DFT results

monoclinic HfO2 [P21/c], As on O's site, on the O site with 3 Hf neighbours at a mean 2.08 Å, net spin 0 μB at charge +1 and 1 μB at charge 0 | r2SCAN (remark: it has rearranged away from the named sites; a lower electronic state was found; one charge is never the lowest (negative U); from an extrapolated curve; such barriers missed their lab check, and real ones can be far lower) | ΔE<sub>b</sub> for electron capture, q = +1 (classical, from potential energy curves along the configuration coordinate): 0.01 eV